Computed values

DFT-PBEsol gives N_O (site 4 of 8) in ZnCdGeO₄ (space group Cm, no. 8) (4.17% N) a calculated energy of the lowest unoccupied state relative to the highest occupied state of 0.130 eV.
BLYP gives a neutral Ga interstitial in In2GaN3 (space group C2221) (24-atom cell) a calculated energy of the lowest unoccupied state relative to the highest occupied state of 0.000 eV.
DFT (LDA) predicts that InGa5N3As3 (space group P3m1) has a calculated energy of the lowest unoccupied state relative to the highest occupied state of 0.000 eV.
AM05 predicts that V_Si⁰ (next to 2 Ge, 1 Si and 1 Sn) in Sn₅Ge₂Si₅ (space group P1, no. 1) (24-atom cell) has a calculated energy of the lowest unoccupied state relative to the highest occupied state of 0.000 eV.
DFT-PBEsol predicts that Si₇Ge₃Sn₄ (space group P1, no. 1) has a calculated energy of the lowest unoccupied state relative to the highest occupied state of 0.000 eV.
DFT-r2SCAN gives Pb substituting for Al (site 3 of 3) in Ga3Al3As4Sb2 (space group P3m1) (1 in 12) a calculated energy of the lowest unoccupied state relative to the highest occupied state of 0.000 eV.
MS-PBEl gives Ga₈PAs₇ (space group R3, no. 146) a calculated energy of the lowest unoccupied state relative to the highest occupied state of 0.000 eV.
r2SCANh gives Cuᵢ⁰ in AlBaGeF (space group P4/nmm, no. 129) (32-atom cell) a calculated energy of the lowest unoccupied state relative to the highest occupied state of 0.000 eV.
HISS predicts that P_O (site 5 of 6) in Cu₃K₂Se₄O₁₂ (space group P1̄, no. 2) (1 in 24) has a calculated energy of the lowest unoccupied state relative to the highest occupied state of 2.419 eV, a net spin magnetic moment per cell of 7 μB and a maximum site-projected spin moment of 0.823 μB.
DFT-HSE06 predicts that Ga_In⁰ (site 2 of 5) in Ga₃In₅As₄Sb₄ (space group P1, no. 1) (32-atom cell) has a calculated energy of the lowest unoccupied state relative to the highest occupied state of 0.026 eV.
DFT-HSE06 predicts that Inᵢ⁰ in AlGa₄In₃Sb₈ (space group Pm, no. 6) (32-atom cell) has a calculated energy of the lowest unoccupied state relative to the highest occupied state of 0.000 eV.
DFT-PBEsol gives V_Sb⁰ (site 5 of 5) in Al₂Ga₄AsSb₅ (space group P1, no. 1) (36-atom cell) a calculated energy of the lowest unoccupied state relative to the highest occupied state of 0.000 eV.
PBE0 predicts that a neutral P vacancy (site 1 of 2) in Cu3P2O8 (space group R3) (26-atom cell) (remark: not the ground state) has a calculated energy of the lowest unoccupied state relative to the highest occupied state of 2.664 eV, a net spin magnetic moment per cell of 5 μB and a maximum site-projected spin moment of 0.785 μB.
LAK gives V_Ge⁰ (site 4 of 5) in Ge₅Si (space group P2₁, no. 4) (24-atom cell) a calculated energy of the lowest unoccupied state relative to the highest occupied state of 0.000 eV.
DFT-HSE06 gives Zn_Pt in PtHfSi (space group Pnma, no. 62) (1 in 8) a calculated energy of the lowest unoccupied state relative to the highest occupied state of 0.000 eV.
r2SCAN+rVV10 predicts that Au_As in enargite Cu₃AsS₄ (1 in 4) has a calculated energy of the lowest unoccupied state relative to the highest occupied state of 0.000 eV.
DD-r2SCANH predicts that Au_Mg in MgRb₃H₅ (space group I4/mcm, no. 140) (1 in 4) has a calculated energy of the lowest unoccupied state relative to the highest occupied state of 2.554 eV, a net spin magnetic moment per cell of 1 μB and a maximum site-projected spin moment of 0.138 μB.
DFT (LDA) predicts that As_Ge (next to 3 Si and 1 Sn) in Sn₃Ge₂Si₇ (space group Pm, no. 6) (1 in 8) has a calculated energy of the lowest unoccupied state relative to the highest occupied state of 0.000 eV.
DFT-HSE06 predicts that Ag_Si in FeSi-type cobalt monosilicide (12.5% Ag) has a calculated energy of the lowest unoccupied state relative to the highest occupied state of 0.000 eV.
DFT-PBEsol gives V_As⁰ (site 2 of 4) in GaIn₅P₂As₄ (space group P3m1, no. 156) (48-atom cell) a calculated energy of the lowest unoccupied state relative to the highest occupied state of 0.000 eV.
DFT-PBEsol gives In_Si in SiGe (space group Pmma, no. 51) (1 in 16) a calculated energy of the lowest unoccupied state relative to the highest occupied state of 0.000 eV.
DFT (LDA) gives Mo_Sn in SnZrS₄ (space group Pmn2₁, no. 31) (1 in 4) a calculated energy of the lowest unoccupied state relative to the highest occupied state of 0.000 eV.
DFT-PBEsol gives Se substituting for S (site 2 of 3) in Ag2HgSnS4 (space group Pmn21) (1 in 16) a calculated energy of the lowest unoccupied state relative to the highest occupied state of 0.000 eV.
B3PW91 gives V_F⁰ in SnCsF₂Br (space group Cm, no. 8) (35-atom cell) a calculated energy of the lowest unoccupied state relative to the highest occupied state of 2.116 eV, a net spin magnetic moment per cell of 1 μB and a maximum site-projected spin moment of 0.347 μB.